First-principles data

BiAl2P (No. 122), neutral Al vacancy (V_Al); r²SCAN with the RPA's correction; formation energy of a neutral Al vacancy including the random phase approximation correction: 3.54 eV